Computed values

Hf(OEt)4 adsorbed on TiN(111), with a full layer of O in the places of the next N, and H on one O in three (coverage 0.62 per nm², reacted: HfC8H22O4 (with H2 from the surface, on O)) was studied in rev-vdW-DF2 (remark: not checked against measurements; an idealized termination; counts from the monomer, though the vapour can be largely dimers; other products may be lower), where its E_ads for reactive adsorption from the gas phase (negative if exothermic) equals -2.33 eV.
Within B2GP-PLYP-D3(BJ)//ωB97X-D3(BJ), gaseous RhCl(PF3) (name: chloro(trifluorophosphine)rhodium) (remark: not checked against measurements) is found to have a vertical detachment energy of the anion of 3.65 eV.
Within transition-state theory on r2SCAN+rVV10, HfI4 adsorbed on a full inhibitor layer of acetylacetone (enol) (bound by Hacac + NH2* → C5H7O2* + NH3; 3.4 per nm²), less one molecule per cell, on amorphous Si3N4, surface groups: 4.3 NH2/nm² + 4.3 NH/nm² (1.16 nm² supercell, gas pressure 10 Pa) (remark: not checked against measurements; one patch of a glass that a learned potential made; the slab has a lower form; with estimated vibrations) is found to have a log10(θ) at adsorption-desorption equilibrium for the intact molecule, 250 °C, reactions ignored of 0.0.
Within r2SCAN + harmonic transition-state theory, a Ga dangling bond (backed by two As and one O) near the interface of Al2O3 on cation-terminated In0.5Ga0.5As(001) (0.5 Å into the In0.5Ga0.5As from interface 2, the lower cation-terminated (001) face of In0.5Ga0.5As against Al2O3, total charge 0, reaction: Ga-H + H2O → Ga-OH + H2) (remark: one path at one site in one model; an end point may not be fully relaxed; more than one step, with one saddle converged; the path dips below its end; the products have a lower arrangement; only H's modes are counted, with one too many at the saddle; no tunnelling; not checked against measurements) is found to have a reverse-rate isotope ratio, H over D, at T = 125 °C of 0.8 and a reverse-rate isotope ratio, H over D, at T = 400 °C of 1.0.